Task: estimate the r²SCAN result for tetragonal Ta4AgSe2 (I4/mmm).
Answer: average volume per atom 18.4 Å^3/atom